Calculated properties

## CuLaCaTeS2 (space group Cmcm, #63)
r2SCAN+rVV10 shifted to the HSE06 gap results
n(0): 2.56
high-frequency dielectric constant: 6.56
n(589 nm): 2.81
double refraction at long wavelengths: 0.078
optical anisotropy Δn (589 nm): 0.064
photon energy hν at the 1 per micron onset of direct absorption: 2.44 eV

## VAgI3 (space group R-3, #148)
r2SCAN+U+rVV10 results
average volume per atom: 32 Å3/atom

## Ti2PdAuAl2 (space group P-6m2)
r2SCAN results
V_zz at the Ti nucleus: -5.97 ×10²¹ V/m²
EFG asymmetry parameter η at the Ti site: 0.00
magnitude of C_Q(Ti): 35.7 MHz
highest ν_NQR(Ti): 7.64 MHz
V_zz at the Pd nucleus: 5.70 ×10²¹ V/m²
EFG asymmetry parameter η at the Pd site: 0.00

## ReV2Si (space group Ama2, #40)
r2SCAN results
closest V–V contact distance: 2.32 Å
d_NN(V–Re): 2.36 Å
d_NN(V–Si): 2.59 Å

## CrFeSr2AsO3 (space group P4/nmm, #129)
r2SCAN results
m* of holes parallel to the (001) plane: 0.76 m_e

## Zn6PdRh (space group P4/mmm, #123)
r2SCAN results
formation energy from the elements: -0.4 eV per atom

## In3ZnLa4 (space group P4/mmm, #123)
r2SCAN results
V_zz at the Zn nucleus: 2.39 ×10²¹ V/m²
EFG asymmetry parameter η at the Zn site: 0.00
magnitude of C_Q(Zn): 7.06 MHz
highest ν_NQR(Zn): 2.12 MHz

## C12H8N2O9P2VZn2 (space group P-1, #2)
r2SCAN+rVV10 results
Bader volume averaged over N sites: 13.3 Å3
Bader volume averaged over H sites: 6.1 Å3
Bader volume averaged over Zn sites: 10.5 Å3
Bader volume averaged over V sites: 8.3 Å3
Bader volume averaged over C sites: 10.0 Å3
Bader volume averaged over P sites: 2.8 Å3

## Ac3NdK4S8 (space group R-3m, #166)
r2SCAN+rVV10 results
remark: 4f levels left out
E above hull: 6 meV per atom
ρ: 4.30 g cm⁻³
ΔE_f with SOC: -2.162 eV per atom

## CoV3Ta2 (space group R-3m, #166)
r2SCAN results
V_zz at the Ta nucleus: -6.37 ×10²¹ V/m²
EFG asymmetry parameter η at the Ta site: 0.00
magnitude of C_Q(Ta): 488 MHz
highest ν_NQR(Ta): 105 MHz
V_zz at the V nucleus: -1.61 ×10²¹ V/m²
EFG asymmetry parameter η at the V site: 0.61

## Ga2In2Ba3Ge4 (space group P-3m1, #164)
r2SCAN results
unscreened intraband plasma energy: 2.64 eV
smallest eigenvalue of the unscreened plasma frequency tensor: 1.47 eV
position of the lowest plasmon resonance: 11.41 eV
solar absorptance at zero transmittance: 56 %
VLT (10 nm film): 28 %
hyperbolic window width: 0.00 eV

## Ru4Sr3O12 (space group I4/mmm, #139)
r2SCAN results
slope of ln(magnetic moment) vs. ln(volume): 0.10
hydrostatic bulk modulus: 174 GPa

## SnNiCu2Se4 (space group C2, #5)
r2SCAN results
C46: -5.5 GPa

## IrCo2Cr (space group Amm2, #38)
r2SCAN results
net magnetic moment μ: 0.2 μB/atom

## MnBiTlF6 (space group P-31c, #163)
HSE06 results
calculated band-gap energy: 4.7 eV

## Nd2Fe15Al2 (space group R-3m)
r2SCAN results
mean Bader effective charge Q_B of Nd: 1.41 e
mean Bader effective charge Q_B of Fe: -0.31 e
mean Bader effective charge Q_B of Al: 0.89 e

## AlAgY2 (space group Pmma, #51)
r2SCAN results
mean Bader effective charge Q_B of Y: 1.48 e
mean Bader effective charge Q_B of Ag: -1.56 e
mean Bader effective charge Q_B of Al: -1.40 e

## Ca4ZnGa3 (space group Pmm2)
r2SCAN results
C44: 37.7 GPa
C55: 23.1 GPa
C66: 39.5 GPa

## CuGeO3 (space group P-1, #2)
r2SCAN results
E above hull: 62 meV per atom
cohesive energy per atom: 4.60 eV per atom
ρ: 5.38 g cm⁻³
experiment: CuGeO3 (Pmma): density 5.1 g/cm³ (300 K)

## Pr3Rb3P4S16 (space group P-1, #2)
r2SCAN+rVV10 shifted to the HSE06 gap results
index of refraction at 589 nm along a principal axis tilted 42° from b: 2.19
principal refractive index at 589 nm (axis inclined 35° to c): 2.27
index of refraction at 5° to the a-axis for a wavelength of 589 nm: 2.28

## Al2B24C (space group Pnn2, #34)
r2SCAN results
d_NN(B–C): 1.64 Å
closest B–B contact distance: 1.67 Å
d_NN(Al–B): 2.08 Å
d_NN(Al–C): 2.17 Å

## BiSr4Se2 (space group Cmcm, #63)
r2SCAN+rVV10 results
Bi 6s orbital occupancy per atom: 1.8
barycentre of the filled part of the Bi 6s band referenced to the valence band edge E_v: -10.36 eV
Bi 6p orbital occupancy per atom: 4.9
barycentre of the filled part of the Bi 6p band referenced to the valence band edge E_v: -1.81 eV
Se 4p orbital occupancy per atom: 5.4
barycentre of the filled part of the Se 4p band referenced to the valence band edge E_v: -3.73 eV

## Zn2ScLa (space group P4/mmm, #123)
r2SCAN results
average lanthanum spin moment with its induced spin polarisation included: 0.50 Bohr magnetons

## Li3Ni2PtO6 (space group C2/m)
r2SCAN+U results
Ni 3d orbital occupancy per atom: 8.2
Ni 3d-band center vs. E_F (occupied states): -2.96 eV
Pt 5d orbital occupancy per atom: 7.5
Pt 5d-band center vs. E_F (occupied states): -4.23 eV
O 2p orbital occupancy per atom: 5.1
O 2p-band center vs. E_F (occupied states): -3.44 eV

## AlAu14Mn (space group P4/mmm, #123)
r2SCAN results
Mn 3d orbital occupancy per atom: 5.4
Mn 3d-band center vs. E_F (occupied states): -3.71 eV
Au 5d orbital occupancy per atom: 9.7
Au 5d-band center vs. E_F (occupied states): -4.56 eV
Al 3p orbital occupancy per atom: 2.6
Al 3p-band center vs. E_F (occupied states): -4.50 eV

## MnRb2Br3Cl (space group Ama2, #40)
r2SCAN+U+rVV10 results
formation energy from the elements: -1.7 eV per atom

## Na2FrSbS4 (space group I-42m, #121)
HSE06 results
calculated band-gap energy: 3.5 eV

## MgCu4ZnIn2 (space group P4/mmm)
r2SCAN results
worst-axis resistivity scaling figure of merit ρ_0 × λ: 13.1 ×10⁻¹⁶ Ω m²

## TaTi3N (space group C2/m, #12)
r2SCAN results
C44: 101 GPa
C55: 55.6 GPa
C66: 99.1 GPa
C15: -32.8 GPa
C25: -6.3 GPa
C35: 47.3 GPa

## KTlSn2Br6 (space group R3)
r2SCAN+rVV10 results
m* of holes parallel to the (001) plane: 0.85 m_e
hole effective mass along the c axis: 1.4 m_e

## SnFeZnLaO6 (space group Pc, #7)
HSE06 results
calculated band-gap energy: 3.9 eV

## Co3U2Ge (space group P63/mmc, #194)
r2SCAN results
average volume per atom: 15 Å3/atom